Within r2SCAN+rVV10, ZrSnO₃ (No. 148) is found to have a ρ of 4.97 g cm⁻³, an E_hull (compound itself excluded from the hull) of 165 meV atom⁻¹ and an E_coh of 6.30 eV atom⁻¹.

Within DFT-r2SCAN, Ta17Zn5 (P2/m) is found to have a ρ of 14.88 g cm⁻³, an E_hull (compound itself excluded from the hull) of 89 meV atom⁻¹, an E_coh of 6.47 eV atom⁻¹ and a Fermi-level density of states of 0.91 per eV per atom.

Ti₅Pd₂₅Te₈ (No. 87) was studied in DFT-PBEsol, where its ρ equals 8.83 g cm⁻³, its E_hull (compound itself excluded from the hull) equals 68 meV atom⁻¹ and its Fermi-level density of states equals 0.41 per eV per atom.

Within DFT-r2SCAN, Na₂Sc₂₄Sb₆N₂₁ (No. 12) is found to have a ρ of 4.75 g cm⁻³, an E_hull (compound itself excluded from the hull) of 48 meV atom⁻¹, an E_coh of 5.89 eV atom⁻¹ and a Fermi-level density of states of 0.14 per eV per atom.

Within r2SCAN+rVV10, Zn11Se10Cl2 (P-4m2) is found to have a ρ of 5.05 g cm⁻³, an E_hull (compound itself excluded from the hull) of 7 meV atom⁻¹ and an E_coh of 2.99 eV atom⁻¹.

Within DFT-r2SCAN, HfNb₂C₃ (No. 164) is found to have a ρ of 9.52 g cm⁻³, an E_hull (compound itself excluded from the hull) of -3 meV atom⁻¹, an E_coh of 7.81 eV atom⁻¹ and a Fermi-level density of states of 0.26 per eV per atom.

Within DFT-r2SCAN, Y3BiO6 (R-3) is found to have a ρ of 6.11 g cm⁻³, an E_hull (compound itself excluded from the hull) of 90 meV atom⁻¹ and an E_coh of 6.31 eV atom⁻¹.

Within DFT-r2SCAN, CaScHf2N4 (Imma) is found to have a ρ of 8.51 g cm⁻³, an E_hull (compound itself excluded from the hull) of 27 meV atom⁻¹, an E_coh of 6.69 eV atom⁻¹ and a Fermi-level density of states of 0.15 per eV per atom.

Ta₃Be₂Si (No. 63) was studied in DFT (LDA), where its ρ equals 12.39 g cm⁻³, its E_hull (compound itself excluded from the hull) equals -5 meV atom⁻¹ and its Fermi-level density of states equals 0.33 per eV per atom.

Tc3Co (Pmm2) was studied in DFT-r2SCAN, where its ρ equals 11.02 g cm⁻³, its E_hull (compound itself excluded from the hull) equals 34 meV atom⁻¹, its E_coh equals 5.84 eV atom⁻¹ and its Fermi-level density of states equals 0.81 per eV per atom.

Within DFT-r2SCAN, Ta₂Cu₂CS₂ (No. 164) is found to have a ρ of 9.44 g cm⁻³, an E_hull (compound itself excluded from the hull) of 245 meV atom⁻¹, an E_coh of 5.84 eV atom⁻¹ and a Fermi-level density of states of 0.27 per eV per atom.

Within DFT-r2SCAN, KCuAu₆ (No. 12) is found to have a ρ of 13.43 g cm⁻³, an E_coh of 3.28 eV atom⁻¹ and a Fermi-level density of states of 0.218 per eV per atom.

Within r2SCAN+U, W₂O₃(PO₄)₂ (No. 14) is found to have a ρ of 5.27 g cm⁻³ and an E_hull (compound itself excluded from the hull) of 21 meV atom⁻¹.

ordered AlAs₀.₂₅P₀.₇₅ (No. 215) was studied in DFT-r2SCAN, where its ρ equals 2.71 g cm⁻³ and its E_coh equals 4.13 eV atom⁻¹.

Li3SbSe4 (Pmn21) was studied in r2SCAN+rVV10, where its ρ equals 3.80 g cm⁻³, its E_hull (compound itself excluded from the hull) equals 12 meV atom⁻¹ and its E_coh equals 3.18 eV atom⁻¹.

Within r2SCAN+rVV10, InGa2Hf3Se9 (P-31m) is found to have a ρ of 6.49 g cm⁻³, an E_hull (compound itself excluded from the hull) of 11 meV atom⁻¹ and an E_coh of 4.72 eV atom⁻¹.

Within r2SCAN+rVV10, Sr2Cd2As3 (C2/m) is found to have a ρ of 5.69 g cm⁻³, an E_hull (compound itself excluded from the hull) of 2 meV atom⁻¹ and an E_coh of 3.18 eV atom⁻¹.

Zn₃Ga₄Al₃Ge₃N₁₃ (No. 20) was studied in DFT-r2SCAN, where its ρ equals 5.49 g cm⁻³, its E_hull (compound itself excluded from the hull) equals 10 meV atom⁻¹ and its E_coh equals 4.59 eV atom⁻¹.

CsZr₈Ga₂Si₄As₂ (No. 65) was studied in DFT-r2SCAN, where its ρ equals 6.06 g cm⁻³, its E_hull (compound itself excluded from the hull) equals 1 meV atom⁻¹, its E_coh equals 5.45 eV atom⁻¹ and its Fermi-level density of states equals 0.30 per eV per atom.

ordered MgIn₀.₂₅Ga₁.₇₅Te₄ (No. 1) was studied in DFT-r2SCAN, where its ρ equals 4.93 g cm⁻³, its E_hull (compound itself excluded from the hull) equals 11 meV atom⁻¹ and its E_coh equals 2.93 eV atom⁻¹.

Within DFT-r2SCAN, Ba₄LaBiSe₄ (No. 87) is found to have a ρ of 5.46 g cm⁻³, an E_hull (compound itself excluded from the hull) of 49 meV atom⁻¹ and an E_coh of 4.57 eV atom⁻¹.

Within DFT-r2SCAN, Ta8C7 (Fm-3m) is found to have a ρ of 14.53 g cm⁻³, an E_coh of 8.43 eV atom⁻¹ and a Fermi-level density of states of 0.339 per eV per atom.

PrCoGe (No. 129) (no spin) was studied in DFT-r2SCAN, where its ρ equals 7.54 g cm⁻³ and its Fermi-level density of states equals 0.751 per eV per atom.

Ni₇Pt₄Te (No. 139) was studied in DFT-r2SCAN, where its ρ equals 12.71 g cm⁻³, its E_hull (compound itself excluded from the hull) equals 32 meV atom⁻¹, its E_coh equals 4.91 eV atom⁻¹ and its Fermi-level density of states equals 0.87 per eV per atom.

In the lab, W5Si3 (I4/mcm) shows a density of 14.4 g/cm³ (298 K). Within DFT-r2SCAN, pentatungsten trisilicide (W₅Si₃) (No. 129) is found to have a ρ of 14.36 g cm⁻³, an E_hull (compound itself excluded from the hull) of 9 meV atom⁻¹, an E_coh of 6.90 eV atom⁻¹ and a Fermi-level density of states of 0.21 per eV per atom.

Nb₅SbSe₃ (No. 84) (no spin) was studied in r2SCAN+rVV10, where its ρ equals 7.85 g cm⁻³, its E_coh equals 5.69 eV atom⁻¹ and its Fermi-level density of states equals 0.479 per eV per atom.

K4BeAs2 (R-3m) was studied in r2SCAN+rVV10, where its ρ equals 2.23 g cm⁻³, its E_hull (compound itself excluded from the hull) equals -48 meV atom⁻¹ and its E_coh equals 2.51 eV atom⁻¹.

Within DFT-r2SCAN, Ac4Be3O9 (Amm2) is found to have a ρ of 7.11 g cm⁻³ and an E_coh of 6.47 eV atom⁻¹.

ReN (Pm-3m) was studied in DFT-r2SCAN, where its ρ equals 15.14 g cm⁻³, its E_hull (compound itself excluded from the hull) equals 26 meV atom⁻¹, its E_coh equals 6.21 eV atom⁻¹ and its Fermi-level density of states equals 0.51 per eV per atom.

BiRhO₃ (No. 62) was studied in DFT-r2SCAN, where its ρ equals 9.82 g cm⁻³ and its E_coh equals 4.32 eV atom⁻¹.

CuAuAl (No. 107) was studied in DFT (LDA), where its ρ equals 11.52 g cm⁻³, its E_hull (compound itself excluded from the hull) equals 11 meV atom⁻¹ and its Fermi-level density of states equals 0.26 per eV per atom.

Within DFT-r2SCAN, GdAuO₃ (No. 57) is found to have a ρ of 9.70 g cm⁻³, an E_hull (compound itself excluded from the hull) of -40 meV atom⁻¹ and an E_coh of 5.23 eV atom⁻¹.